Q: What does ωB97M-V/SMD//B3LYP-D4 give for TS4 of Zr-O bond breaking in Zr(OH)F$_{2}$-OZr(OH)$_{3}$ (ZrO$_{2}$ cluster model) by H$_{3}$PO$_{4}$ in water (3 further explicit waters, etchant at 1 mol/L, a path on which the metal first binds the new group; at this point: Zr-O breaks)?
A: The Zr-O Wiberg bond order (bond to the leaving group) is 0.10, the intrinsic atomic orbital charge on the central Zr is 1.83 e and the intrinsic atomic orbital charge on the leaving O is -0.81 e.

Task: estimate the ωB97M-V/SMD//B3LYP-D4 result for the second transition state in the aqueous cleavage of the Zr-O bond of ZrF3-OSi(OH)3 (a cluster model of a silicate of Zr) by HF (3 further explicit waters, etchant at 1 mol/L, a path on which the metal first binds the new group; at this point: H transfer).
Answer: Zr-O Wiberg bond order (bond to the leaving group) 0.39, intrinsic atomic orbital charge on the central Zr 1.91 e and intrinsic atomic orbital charge on the leaving O -0.93 e

Task: estimate the ωB97M-V/SMD//B3LYP-D4 result for the TS2 structure on the Zr–O cleavage pathway of Zr(OH)F$_{2}$-OZr(OH)$_{3}$ (a molecular model of ZrO$_{2}$) reacting with HCl in water (3 further explicit waters, etchant at 1 mol/L, its parts already together, a path on which the metal first binds the new group; at this point: Zr-O breaks).
Answer: Zr-O Wiberg bond order (bond to the leaving group) 0.04, intrinsic atomic orbital charge on the central Zr 1.76 e and intrinsic atomic orbital charge on the leaving O -0.83 e

Task: estimate the ωB97M-V/SMD//B3LYP-D4 result for the first transition state in the aqueous cleavage of the Zr-O bond of Zr(OH)3-OZr(OH)3 (a cluster model of ZrO2) by acetic acid (3 further explicit waters, etchant at 1 mol/L, a path on which the metal first binds the new group; at this point: Zr-O forms and H transfer).
Answer: Zr-O Wiberg bond order (bond to the leaving group) 0.45, intrinsic atomic orbital charge on the central Zr 1.79 e, intrinsic atomic orbital charge on the leaving O -0.82 e and Zr-O Wiberg bond order (forming bond) 0.04